Computed values

According to DFT-PBEsol, Nb4AsP3 [#5] (-2% biaxial strain in the (010) plane) (remark: doubtful) has a near-Fermi-level density of states (DOS, window half-width ≈ 0.2 eV) of 0.145 states/eV per atom.
According to DFT (LDA), Ge2Si3C3Sn2 [P3m1] has a near-Fermi-level density of states (DOS, window half-width ≈ 0.2 eV) of 0.167 states/eV per atom.
According to DFT-r2SCAN, TiAs [#225] has a near-Fermi-level density of states (DOS, window half-width ≈ 0.2 eV) of 0.764 states/eV per atom, an average vF of 4.502 10⁵ m/s, a VRH shear modulus G of 72.93 GPa, a Young's modulus (Voigt–Reuss–Hill average) of 183.1 GPa, an elastic tensor component C11 of 291.9 GPa and an elastic tensor component C12 of 41.16 GPa.
At the DFT-PBE level, InCu [#123] shows a near-Fermi-level density of states (DOS, window half-width ≈ 0.2 eV) of 0.354 states/eV per atom, an elastic tensor component C11 of 74.73 GPa, an elastic tensor component C12 of 77.62 GPa, an elastic tensor component C13 of 68.41 GPa, an elastic tensor component C33 of 85.78 GPa and an elastic tensor component C44 of -7.75 GPa.
According to vdW-DF-C09, LaCu [#221] has a near-Fermi-level density of states (DOS, window half-width ≈ 0.2 eV) of 1.025 states/eV per atom and an average vF of 4.827 10⁵ m/s.
At the PBE+D3(BJ) level, Bi2Sb2SeTe5 [#8] (remark: doubtful) shows a near-Fermi-level density of states (DOS, window half-width ≈ 0.2 eV) of 0.055 states/eV per atom.
At the optB88-vdW level, HfMoS4 [P-6m2] (remark: doubtful) shows a near-Fermi-level density of states (DOS, window half-width ≈ 0.2 eV) of 0.126 states/eV per atom.
According to DFT-PBE, Ta2Ru3Al3 [Pmmm] has a near-Fermi-level density of states (DOS, window half-width ≈ 0.2 eV) of 0.474 states/eV per atom.
At the revPBE level, Cd2SSe [#123] shows a near-Fermi-level density of states (DOS, window half-width ≈ 0.2 eV) of 0.082 states/eV per atom.
According to DFT (LDA), α-Sn [#227] (-1% biaxial strain in the (001) plane) has a near-Fermi-level density of states (DOS, window half-width ≈ 0.2 eV) of 0.075 states/eV per atom.
At the DFT-r2SCAN level, Ta2Nb4C3 [#8] shows a near-Fermi-level density of states (DOS, window half-width ≈ 0.2 eV) of 0.263 states/eV per atom.
According to DFT-PBE, Nb4CN3 [#65] (+3.38% shear strain between [001] and [010]) has a near-Fermi-level density of states (DOS, window half-width ≈ 0.2 eV) of 0.415 states/eV per atom, an E(ε) − E(0) of 4.859 meV per atom and a shear stress of 4.085 GPa.
At the DFT-r2SCAN level, TiTaN2 [#123] shows a near-Fermi-level density of states (DOS, window half-width ≈ 0.2 eV) of 0.445 states/eV per atom and an E − E(R-3m) of -3.68 meV per atom.
At the DFT-PBEsol level, Fe3Co3Pb2C2 [Pmmm] shows a near-Fermi-level density of states (DOS, window half-width ≈ 0.2 eV) of 1.058 states/eV per atom, a spin polarisation in the vicinity of the Fermi level of -14.96 % and a maximum spin magnetic moment on a single atom of 1.529 μB.
At the DFT-PBE level, Cu4SbAs [#99] (+2.25% biaxial strain in the (001) plane) shows a near-Fermi-level density of states (DOS, window half-width ≈ 0.2 eV) of 0.343 states/eV per atom and an E(ε) − E(0) of 4.971 meV per atom.
At the revPBE level, Li2AgP [#194] (at 1.5 GPa) shows a near-Fermi-level density of states (DOS, window half-width ≈ 0.2 eV) of 0.063 states/eV per atom.